Calculations on FrSbBrF₃ [P1̄] with DFT (r2SCAN) yield a distance to the next valence band of 0.05 eV.
Calculations on KMgInCl₄ [P2₁/m] with r²SCAN+rVV10 yield a distance to the next valence band of 0.00 eV.
Calculations on BiSc(PO₄)₂ [P3̄m1] with DFT (r2SCAN) yield a distance to the next valence band of 0.09 eV.
Calculations on Cs2RbHoF6 [P21/c] with DFT (r2SCAN) yield a distance to the next valence band of 0.00 eV.
Calculations on C14H12O2 [P-1] with r²SCAN+rVV10 yield a distance to the next valence band of 0.00 eV.
With r²SCAN+rVV10, we obtain for NaTl3Ce2S6 [C2/m] a distance to the next valence band of 0.37 eV.
With DFT (r2SCAN), we obtain for CuInAl₄S₈ [R3m] a distance to the next valence band of 0.00 eV.
Calculations on MgTa₂O₆ [Pmn2₁] with DFT (r2SCAN) yield a distance to the next valence band of 0.00 eV.
With r²SCAN+rVV10, we obtain for TlSrHoCl₆ [P3̄1c] a distance to the next valence band of 0.35 eV.
With DFT (r2SCAN), we obtain for RbLiTb₂S₄ [Cmcm] a distance to the next valence band of 0.00 eV.
Calculations on LiSrAcS3 [P21/m] with r²SCAN+rVV10 yield a distance to the next valence band of 0.17 eV.
With DFT (r2SCAN), we obtain for KNaLaBiO₅ [P4/nmm] a distance to the next valence band of 0.00 eV.
With DFT (r2SCAN), we obtain for AcTh2GeN5 [I4/mcm] a distance to the next valence band of 0.00 eV.
With DFT (r2SCAN), we obtain for Cu4Mo5O17 [P-1] a distance to the next valence band of 0.01 eV.
With r²SCAN+rVV10, we obtain for RbSmGeS4 [P21/m] a distance to the next valence band of 0.25 eV.
Calculations on SrZn₃Ti₄O₁₂ [Im3̄] with DFT (r2SCAN) yield a distance to the next valence band of 0.00 eV.
Calculations on C₉H₁₈ClN [P2₁] with r²SCAN+rVV10 yield a distance to the next valence band of 0.00 eV.
Calculations on RaSr2Se3 [P-3m1] with r²SCAN+rVV10 yield a distance to the next valence band of 0.00 eV.
Calculations on Ca₂(SO₃)(SO₄) [P1̄] with DFT (r2SCAN) yield a distance to the next valence band of 0.06 eV.
Calculations on LiDyS₂ [R3̄m] with DFT (r2SCAN) yield a distance to the next valence band of 0.06 eV.
Calculations on RbInCl₂F₂ [P4/mmm] with r²SCAN+rVV10 yield a distance to the next valence band of 0.25 eV.
With r²SCAN+rVV10, we obtain for Tl₂CuNbS₄ [Fddd] a distance to the next valence band of 0.00 eV.
Calculations on KAs₂Se₄ [P1̄] with r²SCAN+rVV10 yield a distance to the next valence band of 0.32 eV.
With DFT (r2SCAN), we obtain for KMoSbO₆ [Ima2] a distance to the next valence band of 0.08 eV.
With r²SCAN+rVV10, we obtain for C₁₄H₁₀O₄N₂ [P1̄] a distance to the next valence band of 0.26 eV.
With r²SCAN+rVV10, we obtain for C₅H₉NO₂ [P2₁2₁2₁] a distance to the next valence band of 0.00 eV.
With DFT (r2SCAN), we obtain for KLiSi₂O₅ [P2₁] a distance to the next valence band of 0.00 eV.
Calculations on Na₂S₂O₆·2H₂O [Pnma] with DFT (r2SCAN) yield a distance to the next valence band of 0.00 eV.
With DFT (r2SCAN), we obtain for La₃BeInS₇ [P6₃] a distance to the next valence band of 0.00 eV.
With DFT (r2SCAN), we obtain for MgPdF₆ [R3̄] a distance to the next valence band of 0.11 eV.
With DFT (r2SCAN), we obtain for Ba2MgRe2N6 [R-3m] a distance to the next valence band of 0.28 eV.
Calculations on Sm₂SCl₄ [C2/c] with DFT (r2SCAN) yield a distance to the next valence band of 0.00 eV.